Calculated properties

## AlBAsSb (Pmm2), -0.5% biaxial strain in the (001) plane
DFT-r2SCAN results
volume per atom: 20.7 A^3/atom

## wolframite-type TaGaO4, (001) in-plane biaxial strain of -2.4%
DFT-r2SCAN results
volume per atom: 10.3 A^3/atom